formula; case; theory; remark; shift in adsorption energy vs. the clean surface (positive if weaker) [eV]
adsorbed HCHO on a ruthenium (0001) surface already covered with 1.3 ethylbenzene molecules per square nanometer; 1.59 nm² cell, PhEt: ethylbenzene; RPBE//rev-vdW-DF2; "the same calculation in rev-vdW-DF2 missed its lab check on clean surfaces; the clean surface's cell may differ in width"; 0.08